| compound | case | method | remark | energy of the initial state relative to the neutral dangling bond alone, H2 in the gas and an electron at the conduction edge of 4H-SiC [eV] |
|---|---|---|---|---|
| a C dangling bond (backed by three Si) near the interface of SiO2 on the polar faces of 4H-SiC | 0.8 Å into the 4H-SiC from interface 2, the C face, (000-1), of 4H-SiC against SiO2, total charge -1, reaction: C-H + H in a bond of the channel → bare C + H2 | HISS | one path at one site in one model; the bonds that change differ from those named; an end point may not be fully relaxed; the reactants have a lower arrangement; the same calculation in HSE06 missed its lab check | 0.90 |